Au₇PdPt (#162) | vdW-DF-cx | electronic density of states near the Fermi level (within about 0.4 eV): 0.396 states/eV per atom
Co₃CuS₄Se₄ (#12), strained +3% in shear between [010] and [100] | r²SCAN | electronic density of states near the Fermi level (within about 0.4 eV): 0.476 states/eV per atom | energy difference ΔE with respect to the unstrained lattice: 1.319 meV per atom | shear stress τ: 0.824 GPa
O₄VW (#109), +3% uniaxial deformation along [100], cell otherwise fixed | WC | electronic density of states near the Fermi level (within about 0.4 eV): 0.413 states/eV per atom
B₆Mn₂Sc (#71), (110)-layered antiferromagnetic order | PBEsol | electronic density of states near the Fermi level (within about 0.4 eV): 0.472 states/eV per atom | largest single-site spin moment (m_max): 0.000 Bohr magnetons | energy relative to the FM-initialized state: 15.53 meV per Mn atom